Calculated properties

Task: estimate the PBEsol + spin-orbit coupling + Landauer transport result for the bcc Mo(110) / FeB-type HfSi(010) junction (bottom-up sequence, lattice matching 10:2 (surface cells), largest strain 2.8%, in-plane rotation of close-packed rows 4° per successive crystal) (remark: the same calculation in r2SCAN missed its lab check on sharp joins of pure metals; an idealized interface; may not be converged; a lower structure may exist).
Answer: AR 7.62 fΩ m², R̄ (incident from bottom Mo) 91.8 %, mean backscattering probability for electrons from the upper HfSi 54.6 % and conductance per area from the Landauer formula 0.09610 ×10¹⁵ S/m²

Q: What does PBEsol + Landauer transport give for the B20 CoSi(001) homojunction at an interfacial O coverage of 2.6 atoms nm⁻² (bottom-up layer sequence, 0° between close-packed rows) (remark: the same calculation in r2SCAN missed its lab check on sharp joins of pure metals; an idealized interface; may not be converged; sensitive to the cell, as the crystal has few channels; its magnetic state is unsure)?
A: The AR is 19.8 fΩ m², the mean probability of electron backscattering at the interface is 59.8 % and the conductance per area from the Landauer formula is 0.03012 ×10¹⁵ S/m².

Task: estimate the r2SCAN + Landauer transport result for the Σ17 (410)[001] symmetric tilt grain boundary in rock-salt TiN (remark: this method missed its lab check on pure metals' clean boundaries; may not be converged).
Answer: AR 2.72 fΩ m², mean probability of electron backscattering at the interface 76.1 % and conductance per area from the Landauer formula 0.2796 ×10¹⁵ S/m²

Task: estimate the r2SCAN + Landauer transport result for the asymmetric 44.4° grain boundary (1 -11 5)/(-1 -1 1) (Σ21) in CsCl-type RhAl (remark: this method missed its lab check on pure metals' clean boundaries; may not be converged).
Answer: AR 3.55 fΩ m², mean electron reflection probability for incidence from the (1 -11 5) grain 61.3 %, mean electron reflection probability for incidence from the (-1 -1 1) grain 59.3 % and conductance per area from the Landauer formula 0.1698 ×10¹⁵ S/m²

Task: estimate the PBEsol + spin-orbit coupling + Landauer transport result for the Σ9 (221)[1-10] symmetric tilt grain boundary in fcc Ir (remark: the same calculation in r2SCAN missed its lab check).
Answer: AR 0.673 fΩ m², mean probability of electron backscattering at the interface 55.8 % and conductance per area from the Landauer formula 0.8283 ×10¹⁵ S/m²

Q: What does LAK + Landauer transport give for the Σ83 (992)[1-10] symmetric tilt grain boundary in bcc Mo (remark: the same calculation in r2SCAN missed its lab check)?
A: The AR is 0.818 fΩ m², the mean probability of electron backscattering at the interface is 48.0 % and the conductance per area from the Landauer formula is 0.5867 ×10¹⁵ S/m².

Task: estimate the PBEsol + Landauer transport result for the asymmetric 61.9° grain boundary (1 -5 5)/(-7 -1 1) (Σ17) in CsCl-type OsAl (remark: the same calculation in r2SCAN missed its lab check on pure metals' clean boundaries; a form of nearly equal energy has another resistance).
Answer: AR 1.84 fΩ m², mean electron reflection probability for incidence from the (1 -5 5) grain 72.0 %, mean electron reflection probability for incidence from the (-7 -1 1) grain 70.0 % and conductance per area from the Landauer formula 0.3856 ×10¹⁵ S/m²

Task: estimate the r2SCAN + Landauer transport result for the CsCl-type RuAl(110) / about 10 Å of melt-quenched Ti2ON / CsCl-type RuAl(110) junction (the lowest in energy of 3 small samples, listed from the bottom up, close-packed rows parallel) (remark: this method missed its lab check on sharp joins of pure metals; a learned potential made the glass; the film is partly ordered).
Answer: AR 7.59 fΩ m², mean probability of electron backscattering at the interface 91.2 % and conductance per area from the Landauer formula 0.1201 ×10¹⁵ S/m²

Task: estimate the LAK + Landauer transport result for the Σ3 (11-1)/(-1-15)[1-10] asymmetric tilt GB in IrAl with the CsCl structure (remark: the same calculation in r2SCAN missed its lab check on pure metals' clean boundaries; may not be converged).
Answer: AR 10.5 fΩ m², mean probability of electron backscattering at the interface 74.9 % and conductance per area from the Landauer formula 0.07109 ×10¹⁵ S/m²

Q: What does PBEsol + Landauer transport give for the symmetric Σ17(334)[1-10] tilt boundary in face-centered cubic silver (remark: the same calculation in r2SCAN missed its lab check; a lower structure may exist; may depend on the cell's size; the boundary changed form in its last relaxation)?
A: The AR is 0.113 fΩ m², the mean probability of electron backscattering at the interface is 8.82 % and the conductance per area from the Landauer formula is 0.7842 ×10¹⁵ S/m².

Q: What does r2SCAN + Landauer transport give for the Σ5 (110)/(7-10)[001] asymmetric tilt grain boundary in fcc Al (remark: this method missed its lab check)?
A: The AR is 0.446 fΩ m², the mean electron reflection probability for incidence from the (110) grain is 36.6 %, the mean electron reflection probability for incidence from the (7-10) grain is 40.7 % and the conductance per area from the Landauer formula is 0.8667 ×10¹⁵ S/m².

Q: What does LAK + Landauer transport give for the fcc Cu(111) / 7.5 O atoms per nm² / fcc Cu(111) junction (listed from the bottom up, close-packed rows parallel, the two leads aligned) (remark: the same calculation in r2SCAN missed its lab check on sharp joins of pure metals; an idealized interface)?
A: The AR is 1.32 fΩ m², the mean probability of electron backscattering at the interface is 59.5 % and the conductance per area from the Landauer formula is 0.4523 ×10¹⁵ S/m².

Q: What does r2SCAN + Landauer transport give for the hcp Ru(0001) / B20 PdAl(001) junction (listed from the bottom up, matched at 15:4 surface cells, strained by up to 1%, each crystal's close-packed rows turned from the last one's by 7°) (remark: this method missed its lab check on sharp joins of pure metals; an idealized interface)?
A: The AR is 3.67 fΩ m², the R̄ (incident from bottom Ru) is 88.5 %, the mean backscattering probability for electrons from the upper PdAl is 53.2 % and the conductance per area from the Landauer formula is 0.1931 ×10¹⁵ S/m².

Task: estimate the LAK + Landauer transport result for the Σ13 (431)[-111] symmetric tilt grain boundary in fcc Rh (remark: the same calculation in r2SCAN missed its lab check).
Answer: AR 0.418 fΩ m², mean probability of electron backscattering at the interface 49.4 % and conductance per area from the Landauer formula 1.181 ×10¹⁵ S/m²

Q: What does LAK + Landauer transport give for the Σ19 (532)[-111] symmetric tilt grain boundary in bcc Ta (remark: the same calculation in r2SCAN missed its lab check; may depend on the cell's size)?
A: The AR is 0.715 fΩ m², the mean probability of electron backscattering at the interface is 54.0 % and the conductance per area from the Landauer formula is 0.7555 ×10¹⁵ S/m².

Q: What does LAK + Landauer transport give for the (31-44) twin–matrix interface in MoP (structure type WC) (remark: the same calculation in r2SCAN missed its lab check on pure metals' clean boundaries)?
A: The AR is 1.84 fΩ m², the mean probability of electron backscattering at the interface is 55.5 % and the conductance per area from the Landauer formula is 0.3012 ×10¹⁵ S/m².

Task: estimate the PBEsol + Landauer transport result for the (22-47)[1-100] symmetric tilt grain boundary in hcp Ru (remark: the same calculation in r2SCAN missed its lab check).
Answer: AR 0.719 fΩ m², mean probability of electron backscattering at the interface 55.7 % and conductance per area from the Landauer formula 0.7741 ×10¹⁵ S/m²

Task: estimate the r2SCAN + Landauer transport result for the Σ5 (210)[001] symmetric tilt grain boundary in fluorite CoSi2 (remark: this method missed its lab check on pure metals' clean boundaries; a lower structure may exist).
Answer: AR 4.65 fΩ m², mean probability of electron backscattering at the interface 78.8 % and conductance per area from the Landauer formula 0.1693 ×10¹⁵ S/m²

Task: estimate the r2SCAN + Landauer transport result for the asymmetric 48.9° grain boundary (1 -4 0)/(-10 -2 7) (Σ51) in CsCl-type RuAl (remark: this method missed its lab check on pure metals' clean boundaries; without spin, though a magnetic state lies lower).
Answer: AR 1.73 fΩ m², mean electron reflection probability for incidence from the (1 -4 0) grain 68.8 %, mean electron reflection probability for incidence from the (-10 -2 7) grain 70.5 % and conductance per area from the Landauer formula 0.4017 ×10¹⁵ S/m²

Task: estimate the LAK + Landauer transport result for the bcc Mo(110) / 4 atomic planes of rock-salt TaC(001) / bcc Mo(110) junction (listed from the bottom up, matched at 7:5:7 surface cells, strained by up to 0.8%, each crystal's close-packed rows turned from the last one's by 9° then 9°) (remark: the same calculation in r2SCAN missed its lab check on sharp joins of pure metals; an idealized interface).
Answer: AR 2.82 fΩ m², mean probability of electron backscattering at the interface 75.7 % and conductance per area from the Landauer formula 0.2688 ×10¹⁵ S/m²

Q: What does r2SCAN + Landauer transport give for the CsCl-type RuAl(110) / CsCl-type RhAl(110) junction (stacking listed from the bottom, up to 0.1% strain, close-packed rows aligned) (remark: this method missed its lab check on sharp joins of pure metals; an idealized interface; it has moments that may be an artifact)?
A: The AR is 2.74 fΩ m², the mean probability of reflection for electrons arriving from the underlying RuAl is 82.9 %, the mean backscattering probability for electrons from the upper RhAl is 43.5 % and the conductance per area from the Landauer formula is 0.2308 ×10¹⁵ S/m².

Task: estimate the PBEsol + Landauer transport result for the Ir/TiC/Ir trilayer of fcc Ir(111) and rock-salt TiC(001), the TiC being 4 atomic planes thick (layers named in order from the bottom, domain matching 16:11:16 in surface cells, strain within 1.3%, close-packed rows offset in azimuth by 4° then 4° relative to the preceding layer, one lead twinned relative to the other) (remark: the same calculation in r2SCAN missed its lab check on sharp joins of pure metals; an idealized interface; a lower structure may exist).
Answer: AR 2.76 fΩ m², mean probability of electron backscattering at the interface 84.0 % and conductance per area from the Landauer formula 0.3048 ×10¹⁵ S/m²

Task: estimate the r2SCAN + Landauer transport result for the Σ3 (55-4)/(-1-18)[1-10] asymmetric tilt grain boundary in bcc W (remark: this method missed its lab check; may not be converged).
Answer: AR 1.27 fΩ m², mean electron reflection probability for incidence from the (55-4) grain 51.2 %, mean electron reflection probability for incidence from the (-1-18) grain 53.3 % and conductance per area from the Landauer formula 0.4106 ×10¹⁵ S/m²

Task: estimate the LDA + Landauer transport result for the bcc Mo(110) / about 7 Å of melt-quenched MoO2 / fcc Rh(111) junction (the lowest in energy of 3 small samples, listed from the bottom up, matched at 14:15 surface cells, strained by up to 1.7%, each crystal's close-packed rows turned from the last one's by 11°) (remark: the same calculation in r2SCAN missed its lab check on sharp joins of pure metals; a learned potential made the glass; its magnetic state is unsure).
Answer: AR 5.38 fΩ m², R̄ (incident from bottom Mo) 86.6 %, 1 − T̄ for electrons incident from the upper Rh (T̄ = mean transmission probability) 92.3 % and conductance per area from the Landauer formula 0.1663 ×10¹⁵ S/m²